Calculated properties

Formula & Case & Theory & Remark & Stacking energy relative to AbA Bc [meV per unit cell] & Interlayer gap Δz between the interfacial atomic planes [Å] \\
\hline
bilayer of boron phosphide on WSSe (S-W-Se from the bottom) midway between AbA Bc and AbA Ca stacking & sites lettered from the bottom, anions in capitals, strained to a common lattice & rev-vdW-DF2 & not checked against measurements; sensitive to the choice of valence shells & 31.03 & 3.553 \\